compound  space group  functional  result
C16H19NO  No. 2  r²SCAN+rVV10 shifted to the HSE06 gap  onset of direct absorption at 1 per μm 3.63 eV; calculated onset above band gap 0.06 eV; onset of direct absorption at 10 per μm 3.63 eV; direct absorption at 589 nm 0.00 per μm; efficiency of an ideal solar cell 0.5 μm thick by direct absorption 0.7 %
Ru2Si2SrY  No. 99  r2SCAN  interband ε2 (3 eV) 9.5; interband ε2 (5 eV) 7.4
BiHgSb  No. 11  r²SCAN+rVV10  interband ε2 (3 eV) 26; interband ε2 (5 eV) 6.4
F6Hg2U  No. 162  r²SCAN+rVV10  unscreened plasma energy of free electrons 2.89 eV; least unscreened plasma energy over polarisations 0.19 eV; lowest plasmon 1.65 eV; width of clear window above plasmon 0.86 eV; sunlight absorbed by an opaque piece 67 %; daylight through a 10 nm film 93 %